Computed values

Task: estimate the a learned potential (on structures that it relaxed and DFT didn't) result for lithium thioantimonate (R3c) (ion: Li, by: vacancy, directions: 1).
Answer: migration barrier for Li by vacancies, by a learned potential 0.26 eV

Task: estimate the the learned potential PET-OMat (on structures that it relaxed and DFT didn't) result for CuBiLiO4 (Imma) (ion: Li, by: vacancy).
Answer: migration barrier for Li by vacancies, by a learned potential 0.34 eV and migration barrier for Li by vacancies in all three directions, by a learned potential 0.50 eV

Q: What does the learned potential PET-MAD (on structures that it relaxed and DFT didn't) give for Be3LiBO5 (P1) (ion: Li, by: vacancy)?
A: The migration barrier for Li by vacancies, by a learned potential is 2.04 eV.